Calculated properties

formula & space group & system & method & remark & result \\
\hline
Ta & No. 229 & pair of hydrogen and nitrogen interstitials, supercell size: 108 sites & RPBE on rescaled r2SCAN geometries & not checked against measurements & E$_b$ of the most stable configuration found (E$_b$ > 0 for attraction) 0.054 eV \\
near-interface V_O in a HfO$_2$/SiO$_2$/Si(001) heterostructure & - & 0.1 Å into the amorphous SiO2 from interface 2, the first interface of SiO2 with HfO2, at a site bonded to 2 Hf + 1 Si, Fermi level at the VBM of Si, against O2 molecules & HISS & one site in one model; not checked against measurements & E$_{form}$(q = 0) 5.96 eV \\
8-formula-unit anatase TiO$_2$ cell containing 1 Ba_Ti and 1 oxygen vacancy (V_O) & - & most stable arrangement identified, cell fully relaxed at 0 GPa & LDA & the same calculation in r2SCAN+rVV10 missed its lab check; the rutile cell is partly reconstructed; the anatase cell is probably only metastable; the anatase cell is partly reconstructed; these methods wrongly put other TiO2 phases below rutile & total energy referenced to the rutile polymorph -95.5 meV per formula unit \\
rutile TiO$_2$ supercell (8 formula units) containing 1 oxygen vacancy and 2 Ga substituting for Ti & - & minimum-energy arrangement among those tried, (001) film, biaxial in-plane strain = +2%, P1, ideal rutile coordinate system with a ≤ b & LDA & the same calculation in r2SCAN+rVV10 missed its lab check; the cell is polar, so this may be a frozen ferroelectric's response; r2SCAN+rVV10 missed a lab check of how strain shifts anatase's soft mode; undoped rutile TiO2 comes out much too soft & a-axis soft-mode frequency 28 1/cm; ω$_{soft}$ (E ∥ b) 28 1/cm; soft-mode frequency (E ∥ c) 145 1/cm; soft-mode dielectric strength normalised to the sum over all polar phonons (E ∥ a) 0.58; soft-mode fraction of the ionic dielectric constant along b 0.60; proportion of the ionic dielectric response along c arising from the soft phonon 0.16 \\
slab model of the monoclinic HfO$_2$ (-111) surface (P21/c, free-standing, 6 cation layers) & - & bare, doped with 1 Ce for Hf per 44 Å² cell, dopants in the middle layers & r2SCAN+rVV10 & not checked against measurements & mean effective coordination number (ECoN) of Ce 6.7; average Ce bond length 2.241 angstrom; mean net atomic charge of Ce from Bader analysis 2.39 e; mean change in the vectors of bonds distant from the dopant sites 0.01 angstrom \\
the reaction CH3CH(CH2)CH3* → CH3C(CH2)CH3* + H* on Al-terminated Al3Ti(110) & - & - & harmonic transition-state theory on optB88-vdW//rev-vdW-DF2 & the same calculation in rev-vdW-DF2 missed its lab check on barriers & lg(k$_{fwd}$/s⁻¹) at 200 °C 3.9; lg(k$_{fwd}$/s⁻¹) at 300 °C 5.5; lg(k$_{fwd}$/s⁻¹) at 400 °C 6.7; log10 of the reverse rate constant in s⁻¹ at 300 °C, per site at unit coverages 6.9 \\
otherwise adsorbate-free Ge(001)-2×1 at −3.0% in-plane strain & - & reaction Cl* + H* → HCl(g) (recombinative desorption) at the two atoms of one dimer (Ge-Cl and Ge-H), 2.41 nm² surface cell & transition-state theory on r2SCAN+rVV10 & this method missed its lab check on barriers; the products lie above the transition state & log10 of the rate coefficient for crossing the barrier, in s⁻¹, at 300 °C -0.8; log10 of the rate coefficient for crossing the barrier, in s⁻¹, at 400 °C 1.3; log10 of the rate coefficient for crossing the barrier, in s⁻¹, at 500 °C 2.8 \\
a-Al$_2$O$_3$ (7.2 OH/nm²) & - & reaction O-H* + MoO2Cl2 → O-MoO2Cl* + HCl at a full inhibitor layer of benzotriazole (bound by benzotriazole + OH* → C6H4N3* + H2O; 3.6 per nm²), less one molecule per cell,, 1.11 nm² supercell & r2SCAN+rVV10 & one patch of a glass that a learned potential made; the slab has a lower form & TS bond length of the reacting H–Cl pair 1.59 angstrom; TS bond length of the reacting Mo–O pair 2.01 angstrom; TS bond length of the reacting O–H pair 1.15 angstrom; TS bond length of the reacting Mo–Cl pair 3.12 angstrom \\
atomic H adsorbed on Si-terminated C54-TiSi2(111) precovered with 4.4 CH3CH(CH3)O per nm² & - & surface cell area 1.36 nm² & RPBE//rev-vdW-DF2 & the same calculation in rev-vdW-DF2 missed its lab check on clean surfaces; the surface itself rearranges; the layer has a lower arrangement that the search missed; the search may have missed a lower arrangement of the layer & reaction energy of formation from gaseous H$_2$ -0.17 eV; change in adsorbate binding energy from the clean surface (positive = weakened, negative = strengthened) -0.04 eV \\
diamond (C) & - & Nb$_{\mathrm{C}}$, defect charge +1, Nb in a relaxed off-site position, scattering by free carriers excluded, 1e20 defects per cm³ & r2SCAN + T-matrix and Boltzmann transport & this method missed its lab check on dopants that give free carriers & relative lowering of the 300 K lattice thermal conductivity 82 %; defect contribution to the thermal resistivity at 300 K 1.9 m K/kW \\
(0001) face of ruthenium with 25% of its hcp hollows filled by oxygen in a 2×2 superstructure & - & Al atom (bonded to 3 Cl, and to O of the surface) of intact adsorbed AlCl3, adsorbed at a surface density of 0.99 × 10¹⁴ per cm² & RPBE ΔSCF on r2SCAN+rVV10 geometries & its lab check passed, but had no case like this; its calibration, in a metal, may not carry over & Al 2p3/2 binding energy (referenced to the Fermi level, calibrated to one measured line) 74.34 eV \\
dried amorphous SiO$_2$ surface with strained, exposed Si and a free OH density of 1.4 nm⁻² & - & surface Si atom (bonded to 3 O, and to C of the adsorbate; 1.4 Å below the adsorbate-free surface's top heavy atom) beside reacted AlEt3 (split into C4H10Al (on O) and C2H5 (on Si)), adsorbed at a surface density of 0.69 × 10¹⁴ per cm² & r2SCAN+rVV10 & one small patch, and a learned potential made the glass; the surface is metastable, as it has a lower form; other products may be lower & shortest Si–O bond length 1.62 angstrom; largest bond length d(Si–O) 1.65 angstrom; d(Si–C_ads) 1.84 angstrom \\